Calculated properties

tetragonal ordered Cs0.5Rb0.5HCl2 (I422) by PET-MAD-S 1.6 (machine-learned potential) -> single-crystal elastic constant C44 6.40 GPa, ν_VRH 0.302, longitudinal wave speed c_L in a polycrystal 2.919 km/s, aggregate shear-wave velocity V_S 1.553 km/s, θ_D from elastic constants 169.5 K
rhombohedral HfTi3C3N (R3m), Bi replacing Hf (Bi_Hf), 1 out of 4 by GGA-PBEsol -> energy of substitution 8.1 eV
rhombohedral ZrP (R3m), S replacing P (S_P) (site 2 of 2), 1 out of 14 by r²SCAN -> unit cell dimension a 3.675 Å, unit-cell edge length c 19.14 Å, avg. dopant–NN distance (6 neighbors) 2.603 Å, per-atom volume change ΔV/V_0 -0.307 %
orthorhombic ordered Cd0.2Zn0.8S0.4Se0.6 (Imm2) by HSE06 -> calculated energy band gap 2.2 eV
monoclinic ordered Hg0.5Zn0.5Se0.25Te0.75 (Pm), I replacing Se (I_Se) (site 1 of 2), 1 out of 4 by r²SCAN -> unit cell dimension a 7.704 Å, unit cell dimension b 4.456 Å, unit-cell edge length c 14.84 Å, avg. dopant–NN distance (4 neighbors) 3.147 Å, per-atom volume change ΔV/V_0 3.610 %
Ti2Ge (P4/nmm), neutral Ti vacancy (8-fold site), 24-atom cell, Ti-rich by LDA (remark: doubtful: it includes the strain energy of another functional's geometry) -> formation energy 2.1 eV
Ta2Co3Au2 (R-3m) by EAM (force field) -> single-crystal elastic constant C11 155.4 GPa, single-crystal elastic constant C12 187.9 GPa, single-crystal elastic constant C13 97.47 GPa, single-crystal elastic constant C33 136.8 GPa, single-crystal elastic constant C44 8.40 GPa
monoclinic La6SbBi5(010) surface (C2/m), 13.9 Å thick by r²SCAN -> surface energy γ 0.9 J/m²
Ti2Ni3Si4 (Cmce) by r²SCAN -> heat of formation -0.7 eV/atom
purple plague (AuAl2) (Fm-3m), Ga replacing Au (Ga_Au), Ga doping level: 12.5% by LDA -> density of states within about 0.4 eV of the Fermi energy 0.257 states/eV per atom
trigonal VWTaC3 (P3m1), Cr replacing vanadium (Cr_V), 1 out of 4 by HSE06 (remark: doubtful: the cells may be in different spin or electronic states, so their differences needn't come from the stated change) -> density of states within about 0.4 eV of the Fermi energy 0.247 states/eV per atom, total spin moment m_s of the cell 5.655 μ_B
hexagonal ordered Hf2CSi0.5Ge0.5 (P-6m2) by r2SCAN+rVV10 -> density of states within about 0.4 eV of the Fermi energy 0.344 states/eV per atom
W2B3 (Imm2), (100) surface, 9.1 Å film by HSE06 -> electron work function 5.1 eV
orthorhombic Rh2Ag2Cu10TaAl (Fmm2) by GGA-PBEsol (remark: doubtful: the cell and its end members may not have kept one structure) -> ΔE_mix vs. Pmm2 RhAgCu5Al and Pmm2 RhAgCu5Ta 13.61 meV atom⁻¹
rhombohedral CaLaPTe(11-20) surface (R3m), 15.1 Å thick by GGA-PBEsol -> surface energy γ 1.0 J/m²
tetragonal ZrNi2Si2 (I4/mmm), Pd replacing Zr (Pd_Zr), 1 out of 5 by GGA-PBEsol -> energy of substitution 3.1 eV
Y2C electride (R-3m), (11-20) surface, 5.3 Å film by HSE06 -> density of states within about 0.2 eV of the Fermi energy 0.674 states/eV per atom
Sr2LaInTe4 (P2/m) by HISS -> calculated largest E_g near the Fermi energy 0.585 eV, calculated highest occupied to lowest unoccupied eigenvalue gap 0.585 eV
orthorhombic PtPd14Cu (Amm2), neutral interstitial O atom (O_i), 48 atoms per supercell by r²SCAN -> density of states within about 0.4 eV of the Fermi energy 1.523 states/eV per atom
orthorhombic MgHf2In3(100) surface (Cmmm), 6.2 Å thick by GGA-PBEsol -> density of states within about 0.2 eV of the Fermi energy 0.784 states/eV per atom
tetragonal HfTiSb (P4/nmm), neutral Hf-on-Sb antisite (Hf_Sb), 24 atoms per supercell, pure elements as reference by GGA-PBEsol -> formation energy 3.6 eV
HfZrCoAs, (100) film, about 10 Å thick (on the ordered crystal's own axes), with P for the outermost As by HSE06 (remark: doubtful) -> electron work function 4.2 eV
KGeTe3 (P-1) by HSE06 -> volume 38 Å³ per atom
cubic Sc2CrH6(111) surface (Fm-3m), 3.7 Å thick by GGA-PBEsol -> valence band maximum below the vacuum level 3.2 eV